Simulation summary

Formula	System	Theory	Remark	Segregation energy of the defect from the CoSi2 lattice interior (negative = trapped at the boundary) [eV]
diffusion of the pair of substitutional S and a vacancy on Si sites along the coincidence interface of Si-terminated CoSi2(111) with β-Si3N4(0001)	matched at 4:1 surface cells, rotated by 0°, Si3N4 strained by -1.2% and -1.2%	RPBE	the same calculation in r2SCAN missed its lab check; an idealized interface; depends on the coverage, as the cell is narrow	-0.53
diffusion of the pair of substitutional Cl and a vacancy on Co sites along the Σ11 (113)[1-10] symmetric tilt grain boundary in fluorite CoSi2	-	DFT-PBEsol	not checked against measurements	-2.16
diffusion of the Si vacancy along the coincidence interface of Si-terminated CoSi2(111) with Ta-terminated WC-type TaN(0001)	matched at 7:12 surface cells, rotated by 10.9°, TaN strained by -2.2% and -2.2%	RPBE	the same calculation in r2SCAN missed its lab check; an idealized interface; may depend on the cell's width	-1.27